Ca$_{2}$Cu$_{4}$ZnGe$_{3}$ (space group P-4m2, no. 115); vdW-DF2; electronic DOS in a window of about ±0.4 eV centered on the Fermi energy: 0.404 states/eV per atom